{"compound": "the gas-phase dissociation BiF → Bi + F", "method": "ωB97M-V//ωB97X-D3(BJ)", "remark": "not checked against measurements", "dissociation energy at 0 K [eV]": 3.96}
{"compound": "bare (101) surface of anatase TiO2", "system": "ordered monolayer of the thiol C11H24S (R-SH → RS* + H*, R = undecyl, H* on a surface anion), packing density 3.45 molecules/nm², 2 per supercell", "method": "r²SCAN+rVV10 on rev-vdW-DF2 geometries", "remark": "this kind of calculation missed its lab check; such changes were mostly too negative; protons moved, so the layer isn't quite the equation's product", "ΔΦ (vacuum level shift, no band bending) [eV]": -1.07}
{"compound": "gaseous RhH(OAc)2", "system": "name: bis(acetato)hydridorhodium", "method": "binary-encounter-Bethe (BEB) theory on Hartree-Fock orbitals with an ωB97M-V threshold", "remark": "not checked against measurements; Hartree-Fock's electronic state may differ from DFT's", "σ_ion (total, electron impact, 70 eV) [Å²]": 18.0, "σ_ion (total, electron impact, 100 eV) [Å²]": 18.4, "σ_ion (total, electron impact, 200 eV) [Å²]": 15.7, "σ_ion (total, electron impact, 500 eV) [Å²]": 9.77, "σ_ion (total, electron impact, 1000 eV) [Å²]": 6.07}
{"compound": "Co on W's site in free-standing monolayer 2H-WSe2", "method": "rev-vdW-DF2", "remark": "a lower bound, as the guest's own compounds aren't counted; not checked against measurements", "uncharged-defect formation energy (W-rich, μ_Co from bulk hcp Co) [eV]": 2.99, "uncharged-defect formation energy (Se-rich, μ_Co from bulk hcp Co) [eV]": 1.50}
{"compound": "substitutional Al at the In site with added H near the interface between amorphous Al2O3 and bixbyite In2O3(001)", "system": "6.6 Å past interface 1 into the bixbyite In2O3", "method": "HISS", "remark": "one site in one model; shallow levels aren't counted; its depth differs with its charge", "stable defect charge at EF = 0, with EF measured from the VBM of bixbyite In2O3 [e]": 3, "stable defect charge at EF − E_VBM = Eg in bixbyite In2O3 [e]": 1}
{"compound": "gaseous Ni(OAc)⁺", "system": "triplet, cation of: (acetato)nickel", "method": "ωB97M-V//ωB97X-D3(BJ)", "remark": "the singlet is spin-contaminated, so the true gap may differ much", "electronic energy of the singlet state with respect to the triplet state [eV]": 0.25}
{"compound": "(0001) face of bare ruthenium", "system": "ordered monolayer of the phosphonic acid C4H11O3P (R-PO(OH)2 → RPO3* + H2, R = butyl)", "method": "r²SCAN+rVV10 on rev-vdW-DF2 geometries", "remark": "not checked against measurements; a small difference, which magnifies errors", "grafting energy per additional molecule between grafting densities of 3.17 and 3.97 nm⁻² (negative = favourable) [eV]": -2.6, "grafting energy per additional molecule between grafting densities of 3.97 and 4.54 nm⁻² (negative = favourable) [eV]": -2.1}
{"compound": "TiCp(OMe)3 adsorbed on bare Cu(111)", "system": "intact molecule, surface coverage 1.14 nm^-2", "method": "r²SCAN+rVV10", "remark": "this method missed its lab check", "adsorption energy (negative if bound) [eV]": -1.27}
{"compound": "T-phase (P4mm) PbTiO3 (001) layer between two grounded Al (001) contacts", "system": "17 cation planes thick, ending in TiO2, fcc Al strained to fit the film, abrupt single-domain model, at the interface that the polarization points toward", "method": "r²SCAN+rVV10", "remark": "not checked against measurements", "distance along the interface normal from the film's last cations to the 1st electrode layer [angstrom]": 1.98, "corrugation of the electrode plane nearest the film [angstrom]": 0.00, "areal Bader charge density of the nearer half of the electrode [e/nm²]": 4.41, "⟨q_Bader⟩ of the film's outermost O atoms [e]": -1.41, "maximum protrusion of film oxygen beyond the film's outermost cations [angstrom]": -0.07}
{"compound": "a-InGaZnO4 (cooling rate 3 K/ps)", "system": "In atom (neighbours O at 2.06, 2.15, 2.23, 2.25, 2.27 and 2.33 Å; nearest metal Ga at 2.96 Å; 2.87 Å from the defect) at interstitial H (charge 0; as H on metal; nearest metals Zn at 1.7 Å, Ga at 2.2 Å, Ga at 2.7 Å, In at 2.9 Å and Zn at 3.2 Å)", "method": "HSE06 on r²SCAN geometries", "remark": "a learned potential made the glass; this form is never the stable one in HSE06", "atomic s spin population ρs in the PAW sphere [electrons]": -0.002, "atomic p spin population (PAW sphere) [electrons]": -0.002, "spin-up minus spin-down d occupation in the atom's PAW sphere [electrons]": 0.000}
{"compound": "non-crystalline In2O3", "system": "O atom (bonded to 4 In; 3.67 Å from the defect) at an O vacancy (charge +2; the missing O was bonded to 4 In; nearest metals In at 2.1 Å, In at 2.2 Å, In at 2.9 Å, In at 3.0 Å and In at 3.9 Å)", "method": "DFT (r2SCAN)", "remark": "not checked against measurements; a learned potential made the glass; without the cell's charged background, about 0.2 eV higher per unit of positive charge; with the core hole its sign may differ", "initial-state O 1s core-level shift (CLS) from the mean O binding energy in the defect-free film [eV]": 0.32, "initial-state chemical shift of the O 1s XPS binding energy from the same atom's defect-free value [eV]": -0.13}
{"compound": "gas-phase reaction GeCl3(OtBu) → GeCl3(OH) + Me2C=CH2", "method": "transition-state theory on ωB97M(2)//PBE0-D3(BJ)", "remark": "not checked against measurements", "log10 of the high-pressure-limit rate constant in s⁻¹ at 200 °C": -8.2, "log10 of the high-pressure-limit rate constant in s⁻¹ at 300 °C": -4.3, "log10 of the high-pressure-limit rate constant in s⁻¹ at 400 °C": -1.6}
{"compound": "polar orthorhombic (Pca21) Hf0.5Zr0.5O2 with Gd on 6.25% of the cation sites and compensating vacancies on 1.56% of the O sites", "system": "(001) film at 0% biaxial strain, one quasi-random Hf15Zr15Gd2O63 cell", "method": "r²SCAN+rVV10", "average Bader charge of Gd [e]": 2.20, "average Bader charge of Hf [e]": 2.73, "average Bader charge of Zr [e]": 2.69, "average Bader charge of O [e]": -1.36}
{"compound": "hydrogenated amorphous silicon carbonitride (SiCN:H) with 39% H (modelled as Si36N22C28H54)", "system": "reaction Si-H + H2S → Si-SH + H2 of one molecule with one Si-H bond, at one 1.49 Å bond picked for a low transition state, with the attacked Si bonded to 1 H, 2 N and 1 C, and the leaving H to 1 Si", "method": "r²SCAN+rVV10", "remark": "this method missed its lab check on reaction energies; the glass is a bond-switching model", "E(reacted glass) + E(gas-phase by-product) − E(pristine glass) − E(gas-phase reactant) [eV]": -0.62}
{"compound": "NbZrP", "space_group": "No. 62", "system": "r2SCAN-relaxed structure, b < a < c", "method": "HSE06 + Boltzmann transport with a constant mean free path", "remark": "not checked against measurements", "transverse orbital magnetoresistance Δρ/ρ at Bλ = 100 T nm (averaged over three axes) [%]": 3.6, "transverse orbital magnetoresistance Δρ/ρ at Bλ = 1000 T nm (averaged over three axes) [%]": 100, "longitudinal orbital MR (three-axis average, field × mean free path = 100 T nm) [%]": 1.5, "longitudinal orbital MR (three-axis average, field × mean free path = 1000 T nm) [%]": 24}
{"compound": "dried non-crystalline SiO2 with strained, surface-exposed Si and free OH at an areal density of 1.4 nm⁻²", "system": "O atom (bonded to C, and to Si of the surface) of intact adsorbed acetone, θ = 0.69 nm⁻²", "method": "HSE06 ΔSCF on r²SCAN+rVV10 geometries", "remark": "its lab check passed, but had no case like this; one small patch, and a learned potential made the glass; the surface is metastable, as it has a lower form; at best metastable, as a reacted form is lower; less sure, as electrons probably drifted into a level that the hole pulls down", "O 1s core-electron binding energy (CEBE) from the adsorbate-free substrate's vacuum level on a scale anchored to one measured line [eV]": 540.38, "oxygen 1s core-electron binding energy shift (ΔCEBE) from the same level in the substrate [eV]": 2.22}
{"compound": "amorphous InGaZnO_x (In/Ga/Zn molar ratio 1/2/1)", "system": "Ga atom (bonded to 4 O at 1.81 to 1.92 Å), defect-free, melt-quenched sample 1", "method": "r²SCAN with semicore states", "remark": "such values missed their lab check; a learned potential made the glass; the sign means little, as η is near 1", "⁷¹Ga quadrupole coupling constant (C_Q) [MHz]": 21.9}
{"compound": "Si substituting for Co at the coincidence interface of B20 CoSi(001) with Ti(0001)", "system": "substituting for Co 0.8 Å from the interface plane, one antisite atom per 1.15 nm², matched at 6:15 surface cells, rotated by 0°, Ti strained by 3.4% and -0.5%", "method": "DFT (r2SCAN)", "remark": "not checked against measurements; an idealized interface, with no sites tried inside the Ti; the partner has distorted; a lower, rearranged form isn't counted; may not be fully relaxed; the host has moments that may be an artifact; the interface was relaxed in a higher electronic state; the antisite atom relaxes over 1 Å off that site", "E_seg vs. substitutional solute in bulk CoSi (E_seg < 0: segregation favored) [eV]": -2.10}
{"compound": "Si substituting for Al at the Σ5 (310)[001] symmetric tilt grain boundary in CsCl-type RhAl", "system": "one solute atom per 0.84 nm²", "method": "DFT-PBEsol", "remark": "not checked against measurements", "minimum segregation energy over all sites, relative to a substitutional site in bulk RhAl (negative if bound) [eV]": -0.49}
{"compound": "gaseous CrO2Br⁺", "system": "singlet, cation of: bromodioxochromium", "method": "ωB97X-D3(BJ)", "remark": "a ground state's spin is unsure", "zero-point vibrational energy (ZPVE) [eV]": 0.227}
{"compound": "Br-covered Ag(100) at a coverage of 6.0 Br atoms/nm², starting from the clean surface", "system": "removal of one surface atom as AgBr(g), 1.33 nm^2 surface supercell", "method": "rev-vdW-DF2//r²SCAN+rVV10", "remark": "not checked against measurements; an upper bound", "lowest removal energy found among the sites, with any ligands supplied by the surface [eV]": 3.01}
{"compound": "adsorbate-free CoSi2(111) cut to expose an intact Si-Co-Si sandwich layer", "system": "surface Si atom (bonded to 3 Co, and to N of the adsorbate; 0.2 Å above the adsorbate-free surface's top heavy atom) beside intact adsorbed NH, θ = 0.91 nm⁻²", "method": "PBEsol ΔSCF on r²SCAN+rVV10 geometries", "remark": "its lab check passed, but had no case like this; a bond of the surface opens", "Fermi-referenced Si 2p3/2 XPS binding energy calibrated to a single measured peak [eV]": 99.69, "silicon 2p3/2 core-electron binding energy shift (ΔCEBE) from the same level in the substrate [eV]": 0.11}
{"compound": "the second intermediate in the aqueous cleavage of the Si-Si bond of Si(OSiH3)3-SiH3 (a cluster model of silicon under its native oxide) by OH⁻", "system": "3 further explicit waters, etchant at 1 mol/L, associative path; at this point: with the bond broken and a new group on the center", "method": "B3LYP-D4/C-PCM", "Si–Si_LG distance (LG: leaving group) [angstrom]": 3.962}
{"compound": "clean amorphous Al2O3", "system": "reaction Hf(NMe2)4 → Hf(NMe2)3* + NMe2* (Hf(NMe2)4 = tetrakis(dimethylamido)hafnium) at a full inhibitor layer of (dimethylamino)trimethylsilane (bound by SiMe3(NMe2) → SiC4H12N* + CH3*; 0.9 per nm²), 1.11 nm² supercell, gas pressure 10 Pa", "method": "transition-state theory on r²SCAN+rVV10", "remark": "not checked against measurements; an unconfirmed saddle; one patch of a glass that a learned potential made; with estimated vibrations", "log10(A / s⁻¹) for the reaction from the adsorbed state at 250 °C": 8.7, "common logarithm of the forward reaction rate coefficient (per second, from the adsorbed state) at 250 °C": -4.4}